Simulation summary

| Formula | Space group | Functional | Volume [Å³/atom] |
|---|---|---|---|
| AlIrO₃ | P6₃/mmc | HSE | 9.9 |
| LiFe₂AlRh₂O₈ | P4₃2₁2 | r²SCAN+U | 10.2 |